Calculated properties

At the HSE06 ΔSCF on r2SCAN geometries level, an O atom (of a hydroxyl; neighbours Ga at 1.98 Å (which has 4 O), Zn at 2.07 Å (5 O), Zn at 2.10 Å (4 O); H at 0.975 Å; 0.97 Å from the defect) at interstitial H (charge -1; as a hydroxyl; nearest metals Ga at 2.4 Å, Zn at 2.5 Å, Zn at 2.6 Å, Zn at 2.7 Å and Ga at 2.9 Å) in In-Ga-Zn oxide (amorphous, 1:3:6 metal atomic ratio) (remark: a learned potential made the glass; metals trap two of the electrons, and in HSE06 such forms are almost never as stable as charge +1; includes a lasting rearrangement of the glass; without the cell's charged background, about 0.2 eV higher per unit of positive charge) shows a ΔE$_{B}$(O 1s) with respect to the pristine-film O average of 2.14 eV. At the HSE06 ΔSCF level, an O atom (bonded to 2 Si at 1.62 to 1.64 Å with an angle of 127°; 2.3 Å from the defect's centre; 2.3 Å into the amorphous SiO2 from the interface) at an O vacancy (charge 0; 0.6 Å into the amorphous SiO2 from the interface) in a stack of SiO$_{2}$-covered Si(110) (remark: atoms' shifts narrowly missed their lab check; one small model of the interface) shows an O 1s BE shift vs. the same atom without the defect of -0.19 eV. According to LAK ΔSCF on r2SCAN geometries, an O atom (neighbours Ga at 1.95 Å (which has 4 O), Ga at 2.00 Å (4 O), In at 2.07 Å (4 O), Zn at 2.11 Å (5 O); 2.44 Å from the defect) at an O vacancy (charge +2; the missing O was bonded to 2 In, 1 Ga and 1 Zn; nearest metals Zn at 2.0 Å, In at 2.4 Å, Ga at 2.6 Å, In at 2.8 Å and Zn at 3.2 Å) in amorphous InGaZnO$_{4}$ cooled from the melt at 3 K/ps (remark: not checked against measurements; a learned potential made the glass; without the cell's charged background, about 0.2 eV higher per unit of positive charge) has a ΔE$_{B}$(O 1s) with respect to the pristine-film O average of 1.09 eV. According to r2SCAN ΔSCF, an O atom (neighbours Ga at 1.89 Å (which has 4 O), Ga at 1.91 Å (5 O), Ga at 2.03 Å (4 O); 2.38 Å from the defect) at interstitial H (charge -1; as H on metal; nearest metals Zn at 1.6 Å, Ga at 1.8 Å, Ga at 2.7 Å, Ga at 3.4 Å and Ga at 3.4 Å) in In-Ga-Zn oxide (amorphous, 1:4:1 metal atomic ratio) (remark: not checked against measurements; a learned potential made the glass; usually not the lowest form at this charge; without the cell's charged background, about 0.2 eV higher per unit of positive charge) has a ΔE$_{B}$(O 1s) with respect to the pristine-film O average of 0.29 eV.